{"compound": "hydroxylated (101) face of α-cristobalite SiO2 with 4.9 OH nm⁻² present as single silanols", "system": "band of the O-H stretch of OH bonded to Ru (one mode per cell) at the reacting site after the step O-Ru(C5H5)* + H2O + H2O → O-Ru(OH)* + CpH + H2O (earlier: RuCp2 binds at O-H and loses Cp as CpH), 1.6 nm² cell", "method": "DFT-PBEsol", "remark": "such values missed their lab check in r2SCAN+rVV10; the product may have lower forms", "harmonic frequency ω [cm⁻¹]": 3699}
{"compound": "amorphous HfO2 with 6.7 OH per nm², then modified (added HF: 6.7 per nm²)", "system": "recoil ejection of H2O from the surface, kick along the outward normal to the group H2O as a whole, which has no covalent bonds to the surface and whose H is outermost, 1.19 nm² cell at 0 K, one trajectory after a recoil of 1.017 eV", "method": "r2SCAN molecular dynamics", "remark": "may be off, as the trajectory didn't conserve energy well; a learned potential made the glass", "change in potential energy ΔU at t = 16.3 fs [eV]": 0.19, "change in potential energy ΔU at t = 34.3 fs [eV]": 0.43, "change in potential energy ΔU at t = 56.8 fs [eV]": 0.60, "change in potential energy ΔU at t = 82.3 fs [eV]": 0.71, "change in potential energy ΔU at t = 112.3 fs [eV]": 0.81}